H-covered 2×2 GaN(0001) with adsorbed N adatoms, neutral Ca atom on Ga's site, in-plane supercell area 1.05 nm² by r2SCAN+rVV10 (remark: the polar slab has an unscreened field) → Bader charge of the Ca atom (in the top atomic layer (a site that bears an adatom)) 1.53 e, Bader charge of the Ca atom (in the third atomic layer) 1.49 e, Bader charge of the Ca atom (in the fifth atomic layer) 1.45 e
amorphous indium gallium zinc oxide with an atomic ratio of In:Ga:Zn = 1:3:2, Ga atom (neighbours O at 1.84, 1.85 and 1.88 Å; H at 1.54 Å; nearest metal Ga at 3.02 Å; 1.54 Å from the defect) at interstitial H (charge -1; as H on metal; nearest metals Ga at 1.5 Å, Zn at 2.5 Å, In at 2.5 Å, Ga at 3.0 Å and Zn at 3.4 Å) by HSE06 on r2SCAN geometries (remark: such values missed their lab check; a learned potential made the glass; usually not the lowest form at this charge) → ⁷¹Ga NMR quadrupolar coupling parameter C_Q -23.6 MHz, asymmetry parameter of the nuclear quadrupole interaction 0.53
amorphous indium gallium zinc oxide with an atomic ratio of In:Ga:Zn = 1:4:1, O atom (neighbours Zn at 1.84 Å (which has 4 O), Ga at 1.92 Å (5 O), Ga at 1.93 Å (5 O); 2.4 Å from the defect) at interstitial H (charge -1; as H on metal; nearest metals Ga at 1.6 Å, Ga at 2.5 Å, In at 2.7 Å, Ga at 2.9 Å and Ga at 3.4 Å) by r²SCAN (remark: not checked against measurements; a learned potential made the glass; usually not the lowest form at this charge; without the cell's charged background, about 0.2 eV higher per unit of positive charge; with the core hole its sign may differ) → initial-state contribution to the O 1s binding energy shift from the average over O atoms in the defect-free film -0.68 eV, initial-state O 1s core-level shift (CLS) from the same atom's binding energy in the pristine structure -0.88 eV
amorphous indium-gallium oxide (1:1 In:Ga), O atom (bonded to 1 In and 2 Ga; 2.81 Å from the defect) at an O vacancy (charge 0; the missing O was bonded to 3 In; nearest metals In at 1.8 Å, In at 2.0 Å, In at 2.0 Å, Ga at 3.2 Å and In at 3.6 Å) by r²SCAN (remark: such values missed their lab check; a learned potential made the glass) → C_Q (e²qQ/h) of ¹⁷O 6.11 MHz, asymmetry parameter of the nuclear quadrupole interaction 0.17
gas-phase reaction Si(nPr)(OMe)3 → Si(nPr)(OMe)2 + OMe by a collision-limit estimate on PBE0-D3(BJ) (remark: not checked against measurements) → upper bound on log10(k∞/s⁻¹) at 200 °C -33.3, upper bound on log10(k∞/s⁻¹) at 300 °C -24.1, upper bound on log10(k∞/s⁻¹) at 400 °C -17.6
the reaction Al(CH3)3Cl* → Al(CH3)2Cl* + CH3* on Al/Ir-terminated IrAl(110) by rev-vdW-DF2 (remark: this method puts whole depositions too far uphill) → ΔrE for separately adsorbed species -1.03 eV
surface of dried amorphous SiO2, with exposed Si atoms under strain and 1.4 free OH per square nanometre, C atom (in C7H6O; bonded to H, O and C, and to O of the surface) of reacted benzaldehyde (inserted into a surface Si-O bond), adsorbate coverage of 0.69 per nm² by r2SCAN on r2SCAN+rVV10 geometries (remark: one small patch, and a learned potential made the glass; the surface is metastable, as it has a lower form; other products may be lower) → Bader atomic charge q(C) in the electronic ground state 1.12 e, Bader charge of C with the core hole (hole charge included) -0.04 e, ΔN_Bader of the adsorbate (core-hole state minus ground state, overestimates charge transfer) 0.57
gaseous MoOCl4⁺, doublet, cation of: tetrachlorooxomolybdenum by ωB97X-D3(BJ) → lowest spin population on an individual chlorine atom from Hirshfeld analysis 0.00, maximum Hirshfeld spin population on a single Cl atom 0.50